formula & symmetry & case & functional & remark & surface energy [J/m²] \\
\hline
LiMn6O12 & P2/m & (10-1) surface & r²SCAN & - & 0.61 \\
(112)-oriented BeGeSb2 surface & I-42d, tetragonal & - & r2SCAN+rVV10 & may be polar & 0.88 \\
(001)-oriented RbFeMoO5 surface & P2_1, monoclinic & - & r²SCAN & - & 0.14 \\
(100)-oriented Cs4VS4 surface & P4_2/nmc, tetragonal & - & r2SCAN+rVV10 & - & 0.28 \\